First-principles data

crystal; system; theory; remark; result
Nb-for-Ta substitution in amorphous Ta39Al14N47; mean of the per-site values; PBEsol on r2SCAN geometries; "not checked against measurements; a learned potential made the glass; sites were chosen for an easy hop of the host's atom"; "impurity–vacancy binding energy with a neighboring V_Ta (positive values mean attraction) -0.12 eV; hopping barrier to a neighbouring vacant Ta site 1.44 eV; excess activation energy of vacancy-mediated hopping over Ta's own (hop barrier difference less vacancy binding) 0.04 eV"
Au-for-Ta substitution in amorphous Ta50N32O18; mean of the per-site values; PBEsol on r2SCAN geometries; "not checked against measurements; a learned potential made the glass; only 1 site gave a value; sites were chosen for an easy hop of the host's atom"; impurity–vacancy binding energy with a neighboring V_Ta (positive values mean attraction) -0.52 eV